DFT results

## rock-salt NaCl (001) surface, film thickness 14.0 Å
HSE06@PBE results
ionization potential: 7.72 eV
experiment: NaCl (Fm-3m): ionisation energy 8.54 eV (photoelectric threshold)

## ordered Hf0.5Zr0.5N (100) surface (space group Pmmn, No. 59), film thickness 9.4 Å
PET-OMAD-S (machine-learned potential) results
surface energy: 2.53 J/m2